Computed values

Q: What does r2SCAN on r2SCAN+rVV10 geometries give for reacted Al(NMe2)3 (turned into C6H20AlN3 (with H2 from the slab, on O)) on amorphous SiO2 with a surface OH density of 4.1 nm⁻² (areal coverage of 0.69 per square nanometer) (remark: one small patch, and a learned potential made the glass; the surface is metastable, as it has a lower form; other products may be lower)?
A: The shift of the vacuum level by the adsorbate (relative to the adsorbate-free surface) is -0.78 eV.

Task: estimate the r2SCAN on r2SCAN+rVV10 geometries result for intact adsorbed Hf(OEt)4 on hydroxylated α-Al2O3(0001) (15.3 bridging OH/nm²) (areal coverage of 0.73 per square nanometer).
Answer: shift of the vacuum level by the adsorbate (relative to the adsorbate-free surface) -0.20 eV

Q: What does r2SCAN on r2SCAN+rVV10 geometries give for intact adsorbed EtSH on clean monoclinic HfO2(-111) surface (areal coverage of 0.76 per square nanometer) (remark: at best metastable, as a reacted form is lower)?
A: The shift of the vacuum level by the adsorbate (relative to the adsorbate-free surface) is -0.34 eV.

Task: estimate the r2SCAN on r2SCAN+rVV10 geometries result for intact adsorbed SiMe3(NMe2) on Si(100)-(2×1) with the dangling bond of every dimer atom saturated by one F (areal coverage of 0.85 per square nanometer).
Answer: shift of the vacuum level by the adsorbate (relative to the adsorbate-free surface) -1.77 eV

Task: estimate the r2SCAN on r2SCAN+rVV10 geometries result for reacted ZnEt2 (split into C2H5Zn (on O) and C2H5 (on In)) on clean a-InGaZnO4 slab (areal coverage of 0.86 per square nanometer) (remark: one small patch, and a learned potential made the glass; other products may be lower).
Answer: shift of the vacuum level by the adsorbate (relative to the adsorbate-free surface) -0.61 eV

Q: What does r2SCAN on r2SCAN+rVV10 geometries give for reacted F2 (split into 2 × F (on Si)) on amorphous Si3N4 bearing 4.3 NH2 groups and 4.3 NH groups per square nanometer (areal coverage of 0.86 per square nanometer) (remark: one small patch, and a learned potential made the glass; the surface is metastable, as it has a lower form; other products may be lower)?
A: The shift of the vacuum level by the adsorbate (relative to the adsorbate-free surface) is 0.45 eV.